Calculations on K2LiAgBr2Cl2 (Pmm2) with PET-OMat-S (machine-learned potential) yield an energy of formation of -1.55 eV per atom. With PET-MAD-S 1.6 (machine-learned potential), we obtain for Ag2InSbSe4 (Cmme) an energy of formation of -0.32 eV per atom. Calculations on RbZnSeH (R-3m) with hybrid DFT (HSE06) yield an energy of formation of -0.70 eV per atom. Calculations on Li4Co3IrTe8 (R-3m) with DFT (r2SCAN) yield an energy of formation of -0.33 eV per atom. Calculations on BaAu2AlSn (P4/nmm) with hybrid DFT (HSE06) (remark: doubtful: it includes the strain energy of another functional's geometry) yield an energy of formation of -0.62 eV per atom. Calculations on C14 Nb2Co3Si with DFT (PBEsol) yield an energy of formation of -0.53 eV per atom. Calculations on Ca4Cu8GaGeAs6 (I-42m) with DFT (PBEsol) yield an energy of formation of -0.52 eV per atom. With SevenNet-0 (machine-learned potential), we obtain for MnCo3 (R-3m) an energy of formation of 0.00 eV per atom. With hybrid DFT (HSE06), we obtain for Ni5PdGe3 (Amm2) (remark: doubtful: it relaxed to a cell whose proportions differ from the given one's by over 8%) an energy of formation of -0.40 eV per atom. With DFT (r2SCAN), we obtain for HgZn2SeTe2 (P3m1) an energy of formation of -0.45 eV per atom. With PET-OMat-S+D3(BJ) (machine-learned potential), we obtain for ScBi3Se4Te2 (Cm) an energy of formation of -0.61 eV per atom. Calculations on UPt2Ge2 (P4/nmm) with DFT (PBEsol) yield an energy of formation of -0.50 eV per atom. Calculations on Sn2Pb3Se3Te2 (R-3m) with mBEEF (remark: doubtful: it includes the strain energy of another functional's geometry) yield an energy of formation of -0.38 eV per atom. Calculations on Ti3Nb4N7 (R-3m) with GAM (remark: doubtful: it includes the strain energy of another functional's geometry) yield an energy of formation of -0.61 eV per atom. With DFT (PBEsol), we obtain for Ag2HgPbS2Te2 (C2) an energy of formation of -0.08 eV per atom. With hybrid DFT (HSE06), we obtain for NbW5Mo2 (P4/mmm) (remark: doubtful: it includes the strain energy of another functional's geometry) an energy of formation of -0.04 eV per atom. With DFT (PBEsol), we obtain for CuZrN2 (P3m1) an energy of formation of -0.64 eV per atom. Calculations on Ta3SnC4 (Pm) with DFT (LDA) (remark: doubtful: it includes the strain energy of another functional's geometry) yield an energy of formation of 0.53 eV per atom. Calculations on Cr4IrCoSi2 (P-4m2) with DFT (PBEsol) (remark: doubtful) yield an energy of formation of -0.26 eV per atom. With SG4, we obtain for Fr2HfCl6 (P-3m1) an energy of formation of -1.95 eV per atom. With PET-MAD-S 1.6+D3(BJ) (machine-learned potential), we obtain for BeCd3S2Se2 (R3m) an energy of formation of -0.80 eV per atom. With DFT (LDA), we obtain for fluorite-type PbO2 (remark: doubtful: it includes the strain energy of another functional's geometry) an energy of formation of -1.08 eV per atom. Experimentally, PbO2 (P42/mnm) has a formation enthalpy of -66.1 kcal/mol (298 K). With r2SCAN+D3(BJ), we obtain for CuZrF6 (R-3) an energy of formation of -3.14 eV per atom. With DFT (LDA), we obtain for NiSe2 (P-3m1) (remark: doubtful: it includes the strain energy of another functional's geometry) an energy of formation of -0.26 eV per atom. When NiSe2 (Pa-3) is measured, the formation enthalpy is -108.78 kJ/mol. With hybrid DFT (HSE06), we obtain for WC (F-43m) (remark: doubtful: it includes the strain energy of another functional's geometry) an energy of formation of 0.62 eV per atom. Measurements on WC (hexagonal, P-6m2) find a formation enthalpy of -9.1 kcal/mol, or -0.197 eV/atom. With PET-OMat-S (machine-learned potential), we obtain for Hf7Mn2 (C2/m) an energy of formation of -0.07 eV per atom. Calculations on Ca4HgSe5 (R-3m) with DFT (LDA) (remark: doubtful: it includes the strain energy of another functional's geometry) yield an energy of formation of -1.75 eV per atom. Calculations on TiMoS3Se (R3m) with r2SCAN+rVV10 yield an energy of formation of -1.17 eV per atom. With MACE-MPA-0 (machine-learned potential), we obtain for Cr2NiB2 (Immm) an energy of formation of -0.36 eV per atom. Calculations on ZrPd6Bi (P4/mmm) with PET-MAD-S 1.6 (machine-learned potential) yield an energy of formation of -0.56 eV per atom. With r2SCAN+D4, we obtain for NaO4Cl (P4_2/nmc) (remark: doubtful: it includes the strain energy of another functional's geometry) an energy of formation of -0.65 eV per atom. In experiments on NaO4Cl (Cmcm), the formation enthalpy is -383.3 kJ/mol (298 K). With SevenNet-0 (machine-learned potential), we obtain for CuSe2F (C2221) (remark: doubtful: it relaxed to a cell whose proportions differ from the given one's by over 8%) an energy of formation of -0.61 eV per atom.